Calculated properties

| compound | space group | functional | bulk modulus [GPa] |
|---|---|---|---|
| Ca2Zn3 | Immm | MACE-MPA-0 (machine-learned potential) | 39 |
| Pt2MgGa | P4/mmm | GGA-PBEsol | 161 |
| InZnSc | No. 216 | GGA-PBEsol | 75 |
| Cs2As2TeSSe4 | No. 1 | r²SCAN | 11 |
| BeGeN2 | I-42d | GGA-PBEsol | 203 |
| IrAu3 | Pm-3m | GGA-PBEsol | 216 |
| In2Ag3Cu | No. 1 | GGA-PBEsol | 100 |
| Ag3Pt4Zn | I4/mmm | GGA-PBEsol | 194 |
| Al2CuMo | No. 123 | PET-OMat-S (machine-learned potential) | 147 |
| ordered AlP0.25As0.75 | No. 6 | GGA-PBEsol | 76 |
| strontium peroxide | No. 15 | PET-OMAD-S (machine-learned potential) | 76 |
| NiCo2Ru2 | No. 10 | GGA-PBEsol | 261 |
| Al6FeMn3 | No. 38 | GGA-PBEsol | 152 |
| ordered HgS0.4Se0.6 | No. 44 | GGA-PBEsol | 54 |
| Hf2GeC | No. 123 | GGA-PBEsol | 169 |
| Fe4Ra2AsP3 | No. 38 | PET-MAD-S 1.6 (machine-learned potential) | 76 |